Computed values

Formula	Symmetry	System	Functional	Remark	Result	experiment
ordered Ge0.1875Si0.8125	Cm, #8	uniaxial strain ∥ [100]: +2%, transverse dimensions constant	GFN1-xTB (tight binding)	-	directionally averaged hole effective mass (harmonic mean) 0.258 m0; E_strained − E_unstrained 4.162 meV/atom; applied uniaxial stress (σ > 0 for tension) 2.914 GPa	-
scandium orthoaluminate (ScAlO3)	C2/c, #15	at 4 gigapascals	PBE	-	directionally averaged hole effective mass (harmonic mean) 0.936 m0	-
PbCdSSe	P3m1, #156	under uniaxial strain of -0.5% in the [11-20] direction	PBE	-	directionally averaged hole effective mass (harmonic mean) 0.518 m0; E_strained − E_unstrained 0.116 meV/atom; applied uniaxial stress (σ > 0 for tension) -0.246 GPa	-
LaYIn2O6	P3m1, #156	-	mBJ	doubtful	directionally averaged hole effective mass (harmonic mean) 5.804 m0	-
lanthanum scandium oxide (LaScO3)	P3m1, #156	-	LDA	-	directionally averaged hole effective mass (harmonic mean) 1.858 m0	-
ordered Cs0.5Na0.5F	R-3m, #166	(0001) in-plane biaxial strain of +1.5%, no out-of-plane cell relaxation	revPBE	doubtful	directionally averaged hole effective mass (harmonic mean) 3.323 m0	-
zirconium chloride (ZrCl4)	P2/c, #13	+2.4% [001]/[010] shear strain	PBE+D3(BJ)	doubtful	directionally averaged hole effective mass (harmonic mean) 1.831 m0	-
ordered Mg0.5Cd0.5SnO3	R3, #146	under biaxial strain of +0.5% in the (0001) plane	PBEsol	-	directionally averaged hole effective mass (harmonic mean) 2.199 m0; E_strained − E_unstrained 0.529 meV/atom; average in-plane stress (tensile positive) 1.636 GPa	-
NaInI2O6	Pc, #7	(001) in-plane biaxial strain of +1.5%, no out-of-plane cell relaxation	PBEsol	doubtful	directionally averaged hole effective mass (harmonic mean) 1.251 m0	-
octalithium plumbate (Li8PbO6)	R-3, #148	under uniaxial strain of +1.6% in the [0001] direction	r²SCAN	doubtful	directionally averaged hole effective mass (harmonic mean) 1.568 m0	-
ordered W0.25Mo0.75Te2	Pmm2, #25	-	rev-vdW-DF2	doubtful	directionally averaged hole effective mass (harmonic mean) 1.522 m0	-
double perovskite strontium zinc tungstate	P2_1/c, #14	-	PBEsol	doubtful	directionally averaged hole effective mass (harmonic mean) 0.801 m0	-
ordered Hf0.25Zr0.75O2	I-42m, #121	-	PBEsol	doubtful	directionally averaged hole effective mass (harmonic mean) 1.616 m0	-
MgSnO2	P4mm, #99	-	PBE+D3	doubtful	directionally averaged hole effective mass (harmonic mean) 1.128 m0	-
ordered Mg0.5Zn0.25Cd0.25O	P-4m2, #115	under uniaxial strain of +1% in the [110] direction	RPBE	doubtful	directionally averaged hole effective mass (harmonic mean) 0.734 m0	-
Ba2TiPbO6	Fm-3m, #225	-	PBE	doubtful	directionally averaged hole effective mass (harmonic mean) 1.236 m0	-
BiCuSeO	P4/nmm, #129	-	LDA	doubtful: the gap is so narrow that the bands may be inverted	directionally averaged hole effective mass (harmonic mean) 0.530 m0	hole mass = 0.8 m_e (polycrystal, 298 K, density-of-states, undoped, single parabolic band analysis with acoustic phonon scattering, Seebeck and carrier concentration)
chalcopyrite beryllium silicon nitride	I-42d, #122	-	PBE	doubtful	directionally averaged hole effective mass (harmonic mean) 0.683 m0	-
Sr3V2O8	R-3m	-1.2% uniaxial strain along [0001]	vdW-DF	doubtful	directionally averaged hole effective mass (harmonic mean) 2.232 m0	-
ordered YSc0.5Ga0.5N2	R3m, #160	-	PBE	-	directionally averaged hole effective mass (harmonic mean) 0.594 m0	-
Zn10SSe8Te	Cm	-	TPSS	doubtful	directionally averaged hole effective mass (harmonic mean) 0.308 m0	-
Bi2ScAlO6	P4/mmm	-	revPBE	-	directionally averaged hole effective mass (harmonic mean) 1.571 m0	-
ordered Mg0.5Zn0.5SnO3	R3, #146	-	revPBE	-	directionally averaged hole effective mass (harmonic mean) 2.369 m0	-
CaZnW2O8	P2, #3	-	PBE	-	directionally averaged hole effective mass (harmonic mean) 2.708 m0	-
Ge2Sb2S2Te3	Cm, #8	-	r²SCAN	-	directionally averaged hole effective mass (harmonic mean) 0.177 m0	-
Li8SrMgB4O12	P2/m, #10	-	PBEsol	-	directionally averaged hole effective mass (harmonic mean) 5.425 m0	-
YLuAl2O6	R3, #146	at the lattice parameters of LuBiAl2O6	SCAN	doubtful	directionally averaged hole effective mass (harmonic mean) 1.686 m0	-
ordered Mg0.5Zn0.5O	C2/m, #12	uniaxial strain ∥ [100]: -3.6%, transverse dimensions constant	PBE+D3	doubtful	directionally averaged hole effective mass (harmonic mean) 0.925 m0	-
ordered YTa0.5Nb0.5O4	C2, #5	-	PBEsol	-	directionally averaged hole effective mass (harmonic mean) 1.801 m0	-
BaAl2HfO6	P4/mmm, #123	-	PBEsol	-	directionally averaged hole effective mass (harmonic mean) 2.048 m0	-
Li2BiNbO6	R3, #146	-	r²SCAN	doubtful	directionally averaged hole effective mass (harmonic mean) 2.279 m0	-
CdSnO3	R32	-	PBEsol	doubtful	directionally averaged hole effective mass (harmonic mean) 1.691 m0	-